First-principles data

Sc2In3AlN6 [Fmmm] (Fmmm order with 67% unlike pairs) was studied in RPBE (remark: doubtful: it includes the strain energy of another functional's geometry), where its heat of formation equals -0.55 eV per atom.
Ni₄MgGa [P-6m2] (at p = 10 GPa) was studied in PBEsol, where its lattice parameter a equals 3.995 Å, its unit-cell edge length c equals 4.825 Å, its D_calc equals 8.188 g/cm^3, its mean nearest-neighbour distance equals 2.331 Å and its average Ga-site bond length (11 nearest neighbors) equals 2.483 Å.